Task: estimate the r²SCAN with semicore states result for a Zn atom (bonded to 4 O at 1.93 to 2.03 Å) (the higher in coupling of 2 such) in amorphous InGaZnO4 (non-defective cell, melt-quench realization 8) (remark: such values missed their lab check; a learned potential made the glass).
Answer: ⁶⁷Zn quadrupolar coupling constant C_Q 17.6 MHz